crystal  symmetry  case  functional  remark  result
amorphous In-Ga-Zn oxide (In:Ga:Zn = 1:2:1)  -  O atom (bonded to 1 In and 2 Ga at 1.82 to 2.26 Å), defect-free, quenched sample 6  HSE06 on r2SCAN geometries  such values missed their lab check; a learned potential made the glass  electric quadrupole coupling constant C_Q of the O-17 nucleus 5.53 MHz
uncoated wurtzite-phase ZnO (10-10)  -  ordered monolayer of the phosphonic acid C10H6F17O3P (R-PO(OH)2 → RPO3H* + H*, R = 1H,1H,2H,2H-perfluorodecyl, H* on a surface anion)  r2SCAN+rVV10 on rev-vdW-DF2 geometries  this kind of calculation missed its lab check  grafting density σ with minimum energy per molecule (σ = 1.99, 2.39 or 2.98) 2.98 molecules/nm²
β-Ga2O3  -  silicon-on-gallium substitution next to a zinc-on-gallium substitution, charge +1, at a 4-fold site of Ga, C1 symmetry, local vibrational mode: the highest of 4, mainly a stretch of O-Si  PBEsol at r2SCAN's lattice  its lab check passed, but had no case like this  vibrational frequency in the harmonic approximation 898 cm⁻¹
α-quartz SiO2  -  chromium in an interstitial position  DD-RSH-CAM  a lower state may be missing; less sure for a partly filled d or f shell; a charge may not be stable; the host's gap may be too wide; this method missed its lab check  acceptor level (0/-) above Ev 9.39 eV; acceptor level (0/-) below Ec 1.57 eV; double acceptor level (-/2-) below Ec 1.56 eV; transition level (2-/4-) below Ec 0.18 eV
Ti solutes at the coherent Σ3 (112) twin, tilt axis [1-10], in bcc W  -  solute in place of W, solute density per area 8.13 nm⁻²  LAK + Landauer transport  the same calculation in r2SCAN missed its lab check on pure metals' clean boundaries; the solute hardly binds there; the solute's site lies off the boundary plane; the solute changed the boundary's structure; the functionals differ widely on the added resistance; may not be converged  increase in resistance-area product over the clean boundary 0.37 fΩ m²; specific resistance 1.47 fΩ m²; mean reflection coefficient for electrons 51.9 %; area-normalized Landauer conductance 0.3523 ×10¹⁵ S/m²
the product complex of the gas-phase ligand exchange Rh(CH3)Cl2 + Al(CH3)3 → Rh(CH3)2Cl + Al(CH3)2Cl  -  triplet  ωB97M-V//ωB97X-D3(BJ)  not checked against measurements  relative enthalpy at 298 K (vs. separated reactants) -203.5 kJ mol⁻¹
4H-SiC  P63mc  arsenic-on-silicon substitution next to a boron-on-silicon substitution, 4H polytype, charge 0, on the Si site with 4 C at 1.88 to 1.89 Å and the Si site with 4 C at 1.89 to 1.90 Å, atom: As with 4 C at 1.93 to 1.94 Å, part of the defect  HSE06 ΔSCF on r2SCAN geometries  such values missed their lab check  As 3d XPS chemical shift vs. As on the Si site (q = +1) -0.52 eV
amorphous In-Ga-Zn oxide (In:Ga:Zn = 3:2:1)  -  O atom (neighbours Ga at 1.81 Å (which has 4 O), In at 2.07 Å (5 O), In at 2.13 Å (6 O); 3.73 Å from the defect) at an O vacancy (charge 0; the missing O was bonded to 2 In, 1 Ga and 1 Zn; nearest metals Ga at 1.5 Å, In at 2.1 Å, In at 2.6 Å, Zn at 2.9 Å and Zn at 3.0 Å)  HSE06 ΔSCF on r2SCAN geometries  not checked against measurements; a learned potential made the glass  O 1s XPS binding energy shift vs. the mean over O atoms in the defect-free film -0.17 eV
clean tantalum (110) surface  -  ordered monolayer of the carboxylic acid C12H25NO2 (R-COOH → RCOO* + ½ H2, R = 11-aminoundecyl), molecular coverage 3.72 nm⁻², 2 per periodic cell  optB88-vdW on rev-vdW-DF2 geometries  this kind of calculation missed its lab check; such changes were mostly too negative; noisy by about 0.05 eV; a carboxylate has bent over, and binds through its carbon too  change in work function after coating (Δφ) -1.28 eV
loss of one I atom from adsorbed SiClI to the surface, forming SiCl* and I*, on Si-terminated Mo5Si3(110)  -  -  harmonic transition-state theory on rev-vdW-DF2  this method missed its lab check on barriers  lg(k_fwd/s⁻¹) at 200 °C 9.4; lg(k_fwd/s⁻¹) at 300 °C 9.9; lg(k_fwd/s⁻¹) at 400 °C 10.3; log10 of the reverse reaction rate per site in s⁻¹ at unit coverages and 300 °C 4.4
reaction Al(Me-amd)I* → AlI* + Me-amd* on Al-terminated NiAl(100)  -  Me-amd: N,N'-dimethylacetamidinate  harmonic transition-state theory on r2SCAN+rVV10//rev-vdW-DF2  the same calculation in rev-vdW-DF2 missed its lab check on barriers  lg(k_fwd/s⁻¹) at 200 °C 5.8; lg(k_fwd/s⁻¹) at 300 °C 7.2; lg(k_fwd/s⁻¹) at 400 °C 8.2
nitrided GeO2 on Ge(001)  -  Ge dangling bond (backed by three O) with P in place of the Ge (charge 0; 5.1 Å into the amorphous GeO2 from the interface; nearest its centre are P at 0.0 Å, O at 1.6 Å and O at 1.6 Å) in a stack  PBEsol on HSE06 geometries  atoms' shifts narrowly missed their lab check; one small model of the interface  defect-induced initial-state O 1s core-level shift for one atom 4.0 Å from the defect center 0.05 eV; defect-induced initial-state N 1s core-level shift for one atom 4.1 Å from the defect center 0.03 eV